Relaxed structures from a DFT study of these cases:
- a Ga dangling bond (backed by two As and one O) with Ge in place of the Ga near the interface of Al2O3 on cation-terminated In0.5Ga0.5As(001)
- a Ga dangling bond (backed by two As and one O) near the interface of Al2O3 on cation-terminated In0.5Ga0.5As(001)

They can include metastable forms and reference structures, such as a clean host or a free molecule. Learned potentials proposed many of the starting structures, and made any amorphous part.

A periodic cell (Al58As48Ga27GeHIn28O98, charge +1, net moment 1 μB), relaxed in HSE06:
261
Lattice="11.849 0 0 0 11.7451 0 0.4268 0.5867 31.418" pbc="T T T"
Ge 2.365 3.028 0.004
In 6.494 5.586 -0.003
Ga 9.074 3.136 0.127
O 7.846 10.552 0.118
In 11.384 6.624 0.281
In 0.216 11.58 0.251
In 6.144 0.029 0.474
Ga 2.909 9.138 0.829
Ga 8.862 9.179 0.834
As 4.401 4.594 1.422
As 7.655 1.776 1.674
As 10.248 4.71 1.668
As 1.515 1.528 1.814
As 1.554 7.423 1.8
As 7.465 7.392 1.765
As 4.424 10.593 1.997
As 10.419 10.586 2.025
In 5.939 3.235 3.086
In 11.859 3.217 3.149
Ga 3.117 5.991 3.123
Ga 8.977 0.345 3.28
Ga 8.866 6.041 3.264
In 5.977 8.931 3.309
Ga 3.009 0.302 3.38
In 0.115 8.997 3.384
As 1.694 4.597 4.618
As 4.45 1.768 4.699
As 10.313 1.8 4.733
As 7.515 4.593 4.711
As 4.32 7.519 4.705
As 10.286 7.508 4.711
As 7.607 10.502 4.653
As 1.681 10.516 4.792
In 6.01 0.217 6.148
In 0.1 6.071 6.139
In 11.894 0.273 6.185
Ga 3.038 3.181 6.162
Ga 8.919 3.193 6.207
In 5.97 6.105 6.18
Ga 3.03 9.03 6.221
Ga 8.955 9.043 6.156
As 1.67 1.725 7.633
As 7.577 1.693 7.648
As 4.385 4.64 7.643
As 10.332 4.641 7.633
As 1.646 7.564 7.643
As 7.575 7.595 7.624
As 4.417 10.512 7.638
As 10.311 10.514 7.622
Ga 3.038 0.246 9.092
Ga 8.959 0.233 9.109
In 5.993 3.184 9.115
In 11.918 3.176 9.124
Ga 3.031 6.11 9.103
Ga 8.971 6.133 9.079
In 5.996 9.053 9.129
In 11.899 9.05 9.103
As 1.646 10.533 10.546
As 4.399 1.714 10.567
As 10.334 1.691 10.582
As 1.648 4.682 10.57
As 7.605 4.677 10.55
As 4.41 7.551 10.574
As 10.331 7.567 10.578
As 7.599 10.517 10.581
In 6.041 0.29 12.037
Ga 3.024 3.211 11.998
Ga 8.982 3.215 12.011
Ga 2.999 9.029 11.973
Ga 8.954 9.026 12.034
In 11.931 0.237 12.08
In 6.041 6.13 12.078
In 11.933 6.134 12.093
As 4.392 10.497 13.361
As 1.647 1.806 13.486
As 7.62 1.803 13.492
As 4.412 4.641 13.483
As 10.355 4.631 13.543
As 10.311 10.474 13.498
As 1.659 7.64 13.552
As 7.643 7.578 13.578
Ga 3.074 12.012 14.757
Ga 8.992 0.288 14.89
Ga 3.058 6.117 14.928
In 5.988 9.139 14.896
In 5.968 3.193 15.008
In 11.932 3.218 15.099
Ga 9.018 6.06 15.063
In 11.811 8.999 15.066
As 1.603 10.706 16.219
As 4.509 1.471 16.337
As 7.463 10.76 16.308
As 4.505 7.562 16.373
As 10.371 1.591 16.488
As 7.638 4.547 16.523
As 1.77 4.707 16.481
As 10.392 7.436 16.671
Ga 2.91 9.057 17.408
Ga 8.772 9.11 17.496
Ga 3.085 2.918 17.633
In 6.425 6.456 17.79
In 0.429 0.514 18.009
Ga 8.875 2.827 18
O 1.542 8.006 18.157
In 6.105 0.4 18.275
In 0.506 6.2 18.286
O 7.388 8.169 18.386
O 1.634 2.139 18.587
O 7.858 1.503 18.931
O 4.353 3.348 18.947
H 9.647 3.719 19.014
O 2.85 10.023 19.084
O 8.781 10.161 19.118
O 3.408 6.04 19.513
O 4.375 0.718 19.602
Al 1.387 8.99 19.59
Al 7.247 9.309 19.748
O 5.762 10.271 19.669
O 0.755 4.648 19.755
Al 4.609 4.853 19.787
O 6.099 5.845 19.783
O 11.546 9.364 19.845
O 11.672 11.79 19.933
Al 1.188 2.982 20.069
Al 10.224 10.654 20.121
Al 4.074 10.804 20.135
O 11.837 6.988 20.468
Al 4.413 2.266 20.573
Al 8.052 1.496 20.749
O 11.51 2.522 20.825
O 6.315 2.228 20.907
Al 3.144 6.835 20.991
O 2.312 8.341 20.95
O 9.613 0.509 21.118
O 2.637 2.957 21.089
Al 0.509 5.541 21.236
O 7.241 8.227 21.189
Al 6.246 6.73 21.345
Al 11.056 8.366 21.335
O 4.796 4.045 21.375
O 9.64 9.561 21.412
O 8.614 3.117 21.496
Al 11.466 0.859 21.61
O 3.231 10.649 21.79
Al 10.342 3.308 21.937
Al 6.759 3.711 21.901
O 7.392 11.963 21.937
O 2.17 5.686 21.989
O 4.601 6.954 21.979
O 4.348 1.227 22.174
O 11.014 4.931 22.224
O 6.987 5.46 22.344
O 1.285 0.949 22.386
Al 3.119 4.108 22.427
O 9.944 7.414 22.467
Al 8.542 8.575 22.485
O 0.386 9.074 22.525
Al 2.203 9.277 22.459
Al 6.029 1.128 22.605
Al 9.026 11.519 22.804
Al 2.913 12.136 22.807
O 10.911 11.474 23.029
O 11.052 2.358 23.261
O 6.576 2.728 23.358
Al 10.347 6.053 23.475
O 1.66 3.774 23.611
O 2.931 8.127 23.623
O 4.203 4.789 23.687
O 8.597 9.985 23.659
Al 1.077 2.094 23.778
Al 3.861 6.594 23.776
O 7.645 7.712 23.828
Al 11.856 10.253 23.805
O 8.885 1.179 23.972
Al 7.362 6.004 24.018
O 1.839 10.357 24.057
O 9.022 5.197 24.235
O 6.203 0.502 24.387
O 2.839 1.309 24.353
O 11.812 6.386 24.434
Al 7.377 1.805 24.597
Al 1.247 5.137 24.723
O 5.31 6.831 24.744
Al 10.361 1.71 24.894
Al 2.451 9.007 25.079
Al 8.22 8.968 25.084
O 12.139 1.515 25.248
Al 5.093 4.731 25.226
O 6.861 4.826 25.234
O 11.08 9.594 25.24
O 2.69 5.967 25.258
O 6.396 9.581 25.399
O 9.523 7.598 25.534
Al 8.584 4.167 25.703
Al 11.455 7.804 25.682
O 10.278 3.375 25.793
Al 3.748 1.516 25.856
Al 5.437 8.189 25.886
Al 6.112 11.261 25.856
O 4.679 3.082 25.957
O 7.871 2.548 26.068
O 1.298 8.345 26.203
O 3.775 8.807 26.203
O 9.817 0.542 26.299
O 1.086 4.351 26.316
O 4.622 11.873 26.559
O 8.645 9.73 26.681
Al 10.336 10.535 26.694
Al 0.79 1.104 26.843
O 4.601 5.409 26.905
Al 2.682 5.162 27.009
O 11.187 6.622 27.037
Al 9.425 6.683 27.032
O 2.446 1.549 27.114
Al 11.463 3.715 27.069
O 6.619 7.514 27.077
O 12.139 11.238 27.07
O 8.788 5.065 27.246
O 6.986 12.082 27.211
Al 8.498 1.293 27.349
Al 2.647 8.144 27.582
Al 4.933 3.715 27.706
O 11.672 2.152 27.947
O 1.968 6.495 27.988
Al 7.678 8.861 28.014
Al 5.656 6.371 28.118
O 3.187 3.87 28.199
O 10.868 9.509 28.223
Al 12.15 6.264 28.429
O 8.912 7.488 28.445
O 4.213 7.608 28.383
Al 5.455 12.167 28.353
O 4.978 2.162 28.498
O 8.906 2.679 28.516
O 6.343 4.645 28.455
O 6.122 9.743 28.46
Al 0.409 10.471 28.614
Al 3.161 2.013 28.704
Al 8.083 4.233 28.704
O 11.73 4.563 28.661
O 2.003 9.589 28.67
O 9.24 12.061 28.828
O 3.738 11.974 29.146
Al 10.519 1.469 29.195
Al 10.029 8.5 29.44
Al 5.229 8.598 29.418
O 8.479 9.513 29.503
O 6.199 7.131 29.749
O 11.487 7.231 29.676
O 11.805 11.855 29.717
Al 3.052 10.537 29.756
Al 8.061 11.157 29.766
O 6.532 12.069 29.84
Al 0.523 3.512 29.937
O 1.95 2.374 30.015
O 8.336 4.73 30.434
O 10.861 2.676 30.558
O 4.201 9.425 30.558
O 1.32 4.596 31.096
O 10.433 8.798 31.184
O 2.135 10.773 31.241

A periodic cell (Al58As48Ga27GeHIn28O98), relaxed in HSE06:
261
Lattice="11.849 0 0 0 11.7451 0 0.4268 0.5867 31.418" pbc="T T T"
In 0.442 0.058 0.136
Ga 9.075 3.142 0.106
In 6.481 5.623 0.056
O 7.889 10.592 0.119
In 11.405 6.655 0.287
In 6.165 0.049 0.476
Ga 2.929 9.163 0.85
Ga 8.966 9.269 0.856
As 4.415 4.66 1.524
As 7.67 1.805 1.683
As 10.284 4.714 1.654
As 1.741 1.696 1.758
As 1.575 7.452 1.829
As 7.548 7.464 1.756
As 10.554 10.738 1.922
As 4.454 10.614 2.013
In 0.111 3.225 3.087
In 5.978 3.289 3.111
Ga 9.053 0.374 3.249
Ga 3.188 6.061 3.174
Ga 8.918 6.079 3.25
In 6.035 8.962 3.303
In 0.133 9.095 3.339
Ga 3.03 0.365 3.366
As 1.73 4.641 4.623
As 7.663 10.546 4.641
As 4.495 1.799 4.714
As 10.371 1.856 4.705
As 7.572 4.637 4.72
As 4.37 7.596 4.744
As 10.336 7.569 4.69
As 1.723 10.561 4.79
In 6.062 0.255 6.14
In 0.141 6.12 6.118
Ga 8.994 9.079 6.142
In 11.926 0.317 6.162
Ga 3.071 3.219 6.154
Ga 8.979 3.233 6.194
In 6.011 6.142 6.178
Ga 3.066 9.093 6.234
As 7.626 1.734 7.644
As 1.701 1.76 7.634
As 4.42 4.676 7.645
As 10.375 4.692 7.631
As 1.683 7.605 7.646
As 7.614 7.633 7.627
As 10.348 10.556 7.617
As 4.459 10.565 7.651
Ga 3.067 0.286 9.093
Ga 8.992 0.265 9.102
In 6.026 3.212 9.104
In 11.948 3.212 9.114
Ga 3.06 6.142 9.098
Ga 9.002 6.166 9.076
In 6.025 9.083 9.124
In 11.926 9.084 9.094
As 1.672 10.564 10.547
As 10.363 1.726 10.582
As 4.428 1.751 10.572
As 1.676 4.712 10.573
As 7.633 4.706 10.552
As 4.437 7.582 10.576
As 10.358 7.601 10.582
As 7.627 10.548 10.582
In 6.059 0.312 12.033
Ga 3.046 3.238 12
Ga 9.001 3.239 12.01
Ga 3.017 9.053 11.97
Ga 8.973 9.051 12.034
In 11.95 0.262 12.076
In 6.06 6.152 12.074
In 11.952 6.158 12.089
As 4.408 10.518 13.364
As 1.665 1.827 13.489
As 7.636 1.823 13.494
As 4.429 4.666 13.49
As 10.371 4.655 13.546
As 10.328 10.498 13.503
As 7.659 7.598 13.581
As 1.675 7.66 13.556
Ga 3.084 0.281 14.759
Ga 8.999 0.302 14.893
Ga 3.065 6.133 14.934
In 5.995 9.149 14.897
In 5.979 3.207 15.008
In 11.941 3.232 15.098
Ga 9.028 6.077 15.066
In 11.819 9.011 15.067
As 1.611 10.717 16.224
As 4.516 1.487 16.339
As 7.468 10.77 16.312
As 4.509 7.576 16.381
As 10.376 1.607 16.491
As 7.647 4.558 16.528
As 1.775 4.719 16.488
As 10.399 7.448 16.677
Ga 2.905 9.061 17.417
Ga 8.768 9.113 17.5
Ga 3.079 2.922 17.635
In 6.42 6.454 17.799
In 0.42 0.514 18.012
Ga 8.874 2.832 18.006
O 1.536 8.009 18.165
In 6.099 0.401 18.276
In 0.505 6.199 18.3
O 7.388 8.167 18.39
O 1.628 2.138 18.587
O 7.855 1.503 18.929
O 4.344 3.343 18.952
H 9.64 3.722 19.026
O 2.841 10.021 19.097
O 8.772 10.16 19.123
O 3.388 6.029 19.525
O 4.364 0.709 19.599
Al 1.38 8.991 19.6
O 5.754 10.263 19.674
O 0.741 4.637 19.763
Al 4.594 4.846 19.798
O 6.081 5.841 19.788
Al 7.241 9.302 19.756
O 11.537 9.353 19.857
O 11.662 11.78 19.932
Al 1.177 2.972 20.073
Al 10.215 10.644 20.128
Al 4.069 10.797 20.145
O 11.816 6.971 20.471
Al 4.404 2.257 20.575
Al 8.042 1.484 20.749
O 11.495 2.51 20.822
O 6.304 2.216 20.901
Al 3.124 6.82 21.006
O 2.297 8.328 20.959
O 9.602 0.495 21.115
O 2.626 2.942 21.092
Al 0.485 5.525 21.247
O 7.222 8.214 21.192
Al 11.04 8.349 21.342
O 4.782 4.03 21.381
Al 6.227 6.717 21.357
O 9.62 9.543 21.412
O 8.599 3.102 21.498
Al 11.45 0.848 21.619
O 3.22 10.631 21.799
Al 10.326 3.29 21.94
Al 6.741 3.693 21.909
O 7.378 11.939 21.921
O 2.148 5.668 21.997
O 4.582 6.934 21.989
O 4.34 1.206 22.166
O 10.989 4.915 22.232
O 1.274 0.93 22.38
Al 3.097 4.089 22.437
O 6.963 5.442 22.351
O 9.925 7.395 22.469
Al 8.523 8.554 22.49
O 0.37 9.049 22.531
Al 2.186 9.259 22.474
Al 6.019 1.099 22.604
Al 9.013 11.492 22.798
Al 2.902 12.124 22.802
O 10.898 11.441 23.017
O 11.037 2.326 23.25
O 6.559 2.698 23.355
Al 10.311 6.035 23.488
O 1.633 3.751 23.608
O 2.912 8.104 23.633
O 4.182 4.763 23.698
O 8.575 9.963 23.66
Al 1.061 2.066 23.781
Al 3.835 6.567 23.8
O 7.625 7.689 23.827
Al 11.835 10.225 23.814
O 8.872 1.157 23.951
Al 7.319 5.986 24.034
O 1.816 10.329 24.069
O 8.984 5.179 24.241
O 2.823 1.294 24.344
O 6.201 0.464 24.375
O 11.78 6.362 24.441
Al 7.368 1.773 24.591
Al 1.211 5.111 24.726
O 5.293 6.81 24.751
Al 10.335 1.684 24.899
Al 8.196 8.943 25.089
Al 2.424 8.978 25.094
O 12.113 1.464 25.231
Al 5.062 4.686 25.246
O 6.826 4.796 25.241
O 11.05 9.563 25.239
O 2.656 5.941 25.256
O 6.374 9.549 25.398
O 9.495 7.569 25.545
Al 8.555 4.145 25.714
Al 11.425 7.776 25.7
O 10.255 3.357 25.784
Al 3.723 1.479 25.862
Al 5.414 8.164 25.904
Al 6.102 11.234 25.856
O 4.647 3.046 25.965
O 7.856 2.52 26.052
O 1.269 8.314 26.211
O 3.746 8.766 26.217
O 9.779 0.51 26.283
O 1.051 4.314 26.309
O 4.605 11.834 26.536
O 8.615 9.706 26.683
Al 10.307 10.512 26.698
Al 0.756 1.058 26.834
O 4.551 5.37 26.914
Al 2.638 5.118 27.014
Al 9.393 6.66 27.049
O 2.414 1.493 27.096
Al 11.433 3.674 27.079
O 11.156 6.586 27.051
O 6.588 7.478 27.09
O 12.114 11.19 27.07
O 6.969 12.059 27.211
O 8.741 5.05 27.254
Al 8.479 1.288 27.365
Al 2.618 8.101 27.596
Al 4.877 3.674 27.73
O 11.593 2.087 27.893
O 1.933 6.456 27.988
Al 7.648 8.844 28.025
Al 5.619 6.338 28.137
O 3.122 3.814 28.197
O 10.839 9.471 28.215
Al 12.118 6.219 28.449
O 4.182 7.568 28.403
O 6.078 9.712 28.44
Al 5.44 12.123 28.358
O 4.926 2.11 28.489
O 8.797 2.672 28.521
O 6.283 4.619 28.47
O 8.881 7.476 28.456
Al 12.232 10.426 28.622
Al 3.1 1.938 28.713
Al 8.026 4.226 28.725
O 11.726 4.511 28.667
O 1.975 9.535 28.684
O 9.247 12.055 28.822
O 3.726 11.904 29.121
Al 10.578 1.388 29.227
Al 5.212 8.566 29.425
Al 10.003 8.485 29.452
O 8.451 9.51 29.505
O 11.452 7.196 29.686
O 11.789 11.788 29.729
O 6.185 7.109 29.761
Al 3.043 10.481 29.756
Al 8.077 11.161 29.78
O 6.527 12.038 29.843
O 1.776 2.171 29.917
Al 0.565 3.492 29.966
O 8.316 4.745 30.443
O 10.867 2.662 30.551
O 4.194 9.387 30.572
O 1.449 4.583 31.022
Ge 3.077 3.768 31.229
O 10.456 8.825 31.172
O 2.161 10.782 31.243

A periodic cell (Al58As48Ga27GeHIn28O98, charge -1, net moment 1 μB), relaxed in HSE06:
261
Lattice="11.849 0 0 0 11.7451 0 0.4268 0.5867 31.418" pbc="T T T"
In 0.559 0.198 0.049
In 6.594 5.698 0.008
Ga 9.075 3.137 0.097
In 11.509 6.412 0.116
O 7.808 10.671 0.192
In 5.926 0.311 0.416
Ge 3.794 2.554 0.412
Ga 8.967 9.365 0.808
Ga 2.935 9.167 0.856
As 4.61 4.638 1.57
As 7.731 1.75 1.675
As 10.281 4.7 1.681
As 1.881 1.702 1.802
As 1.575 7.404 1.752
As 7.61 7.478 1.774
As 10.643 10.799 1.854
As 4.491 10.574 2.022
In 0.149 3.238 3.075
Ga 3.125 6.031 3.128
Ga 9.123 0.349 3.218
In 6.144 3.234 3.161
In 0.15 9.073 3.243
Ga 8.959 6.076 3.265
In 6.064 8.939 3.29
Ga 3.083 0.277 3.409
As 1.762 4.61 4.642
As 7.71 10.526 4.625
As 4.551 1.774 4.711
As 10.434 1.826 4.7
As 4.398 7.529 4.705
As 10.384 7.578 4.679
As 7.65 4.638 4.777
As 1.728 10.491 4.789
In 6.113 0.228 6.132
In 0.172 6.119 6.11
Ga 9.028 9.068 6.133
In 0.117 0.276 6.159
Ga 3.129 3.181 6.154
Ga 9.056 3.208 6.205
In 6.034 6.119 6.182
Ga 3.097 9.033 6.206
As 1.739 1.729 7.63
As 7.674 1.712 7.644
As 10.428 4.68 7.644
As 7.646 7.616 7.624
As 4.491 10.527 7.627
As 10.377 10.536 7.627
As 4.451 4.651 7.658
As 1.719 7.577 7.656
Ga 9.024 0.245 9.11
Ga 3.105 0.252 9.079
In 0.144 3.187 9.114
In 6.066 3.184 9.101
Ga 3.089 6.116 9.107
Ga 9.03 6.149 9.074
In 6.055 9.064 9.117
In 11.957 9.061 9.093
As 1.701 10.546 10.548
As 4.456 1.727 10.569
As 10.393 1.712 10.587
As 1.705 4.69 10.586
As 7.659 4.689 10.554
As 4.464 7.567 10.581
As 10.383 7.584 10.587
As 7.649 10.53 10.587
In 6.081 0.293 12.038
Ga 3.075 3.214 12.005
Ga 9.026 3.224 12.014
Ga 3.04 9.036 11.974
Ga 8.995 9.035 12.037
In 11.976 0.244 12.077
In 6.083 6.133 12.076
In 11.972 6.138 12.094
As 4.423 10.505 13.371
As 1.684 1.814 13.496
As 7.653 1.812 13.499
As 4.449 4.652 13.497
As 10.347 10.486 13.506
As 10.387 4.643 13.556
As 1.691 7.648 13.561
As 7.675 7.584 13.586
Ga 3.097 12.013 14.769
Ga 9.011 0.288 14.897
Ga 3.077 6.119 14.94
In 6.01 9.135 14.903
In 5.995 3.192 15.018
In 11.954 3.218 15.107
Ga 9.041 6.069 15.075
In 11.833 8.999 15.075
As 1.615 10.714 16.233
As 4.52 1.48 16.349
As 7.472 10.766 16.315
As 4.514 7.569 16.389
As 10.38 1.596 16.499
As 7.656 4.553 16.536
As 1.778 4.716 16.496
As 10.405 7.444 16.687
Ga 2.909 9.058 17.425
Ga 8.771 9.113 17.509
Ga 3.075 2.915 17.644
In 6.425 6.448 17.808
In 0.415 0.504 18.034
Ga 8.874 2.819 18.019
O 1.531 8.015 18.166
In 6.094 0.396 18.294
In 0.513 6.198 18.32
O 7.39 8.165 18.396
O 1.617 2.137 18.589
O 7.847 1.498 18.938
O 4.34 3.342 18.952
H 9.643 3.713 19.031
O 2.839 10.023 19.099
O 8.765 10.167 19.123
O 3.365 6.024 19.521
O 4.354 0.708 19.606
Al 1.37 8.999 19.601
O 5.75 10.265 19.672
O 0.724 4.635 19.771
Al 4.576 4.845 19.802
O 6.063 5.842 19.788
Al 7.24 9.302 19.765
O 11.527 9.357 19.855
O 11.649 11.787 19.951
Al 1.161 2.967 20.079
Al 10.205 10.651 20.143
Al 4.061 10.799 20.157
O 11.798 6.965 20.466
Al 4.393 2.254 20.589
Al 8.019 1.482 20.765
O 11.474 2.516 20.815
O 6.286 2.218 20.902
Al 3.103 6.818 21.005
O 2.281 8.329 20.955
O 9.579 0.491 21.124
O 2.616 2.941 21.085
O 7.207 8.21 21.193
Al 0.459 5.521 21.259
Al 11.026 8.345 21.344
O 4.763 4.029 21.383
Al 6.207 6.716 21.362
O 9.602 9.53 21.401
O 8.58 3.103 21.501
Al 11.426 0.866 21.656
O 3.21 10.628 21.801
Al 10.306 3.296 21.942
Al 6.722 3.69 21.923
O 7.35 11.932 21.925
O 2.126 5.67 21.992
O 4.561 6.933 21.979
O 4.32 1.197 22.179
O 10.965 4.917 22.249
O 1.266 0.932 22.385
Al 3.077 4.091 22.437
O 6.935 5.442 22.355
O 9.916 7.393 22.47
Al 8.513 8.547 22.496
O 0.357 9.045 22.528
Al 2.171 9.26 22.475
Al 5.996 1.084 22.633
Al 8.992 11.484 22.808
Al 2.883 12.109 22.829
O 10.879 11.422 23.018
O 11.014 2.288 23.22
O 6.541 2.685 23.36
Al 10.282 6.046 23.52
O 1.609 3.749 23.582
O 2.904 8.115 23.629
O 4.164 4.763 23.695
O 8.563 9.954 23.658
Al 1.053 2.064 23.787
Al 3.813 6.57 23.81
O 7.621 7.689 23.83
Al 11.814 10.208 23.825
O 8.845 1.144 23.952
Al 7.273 5.996 24.049
O 1.805 10.337 24.057
O 8.94 5.187 24.234
O 6.177 0.459 24.396
O 2.804 1.292 24.367
O 11.758 6.355 24.46
Al 7.347 1.767 24.61
Al 1.195 5.111 24.713
O 5.292 6.824 24.726
Al 10.3 1.673 24.903
Al 8.19 8.932 25.099
Al 2.415 8.986 25.097
O 12.085 1.469 25.221
O 6.788 4.791 25.239
O 2.633 5.957 25.227
O 11.021 9.551 25.242
Al 5.032 4.677 25.251
O 6.35 9.558 25.384
O 9.489 7.555 25.579
O 10.218 3.36 25.722
Al 8.522 4.165 25.72
Al 11.422 7.756 25.767
Al 3.694 1.493 25.898
Al 5.396 8.174 25.897
Al 6.085 11.231 25.893
O 7.84 2.533 26.048
O 4.62 3.053 25.976
O 1.257 8.34 26.21
O 3.73 8.758 26.219
O 9.743 0.515 26.3
O 1.061 4.269 26.262
O 4.578 11.845 26.563
O 8.577 9.729 26.668
Al 10.277 10.522 26.686
Al 0.748 1.044 26.819
O 4.52 5.39 26.896
Al 11.415 3.633 26.994
Al 2.597 5.134 27.008
O 12.139 11.167 27.02
O 2.384 1.529 27.124
O 11.184 6.61 27.136
Al 9.431 6.677 27.119
O 6.539 7.499 27.097
O 8.693 5.092 27.247
O 6.942 12.087 27.229
Al 8.449 1.32 27.408
Al 2.575 8.09 27.607
Al 4.841 3.71 27.742
O 11.539 2.044 27.827
O 1.891 6.455 27.958
Al 7.609 8.898 28.028
Al 5.57 6.372 28.145
O 3.092 3.856 28.201
O 10.764 9.572 28.214
O 4.14 7.573 28.427
O 6.008 9.741 28.397
Al 5.385 12.164 28.367
O 4.876 2.149 28.501
O 8.656 2.717 28.522
O 11.523 4.452 28.522
O 6.23 4.67 28.5
O 8.829 7.538 28.472
Al 12.226 10.426 28.588
Al 7.98 4.283 28.72
Al 12.134 6.128 28.658
O 1.964 9.547 28.691
Al 3.031 2.042 28.757
O 9.239 12.139 28.903
Al 10.651 1.385 29.245
O 3.65 11.975 29.162
Al 5.177 8.6 29.412
Al 9.961 8.563 29.468
O 8.385 9.596 29.505
O 11.38 7.372 29.601
O 11.861 11.81 29.7
O 6.159 7.154 29.775
Al 3.011 10.513 29.767
O 6.468 12.07 29.843
Al 0.513 3.696 29.929
Al 8.047 11.246 29.86
O 1.693 2.345 29.953
O 8.325 4.79 30.446
O 0.901 5.312 30.442
O 10.874 2.708 30.549
O 4.179 9.427 30.567
O 10.396 8.856 31.186
O 2.167 10.815 31.279
